Simulation summary

Task: estimate the r²SCAN result for Ba2O(SeO4) (No. 14).
Answer: bulk elastic modulus 46 GPa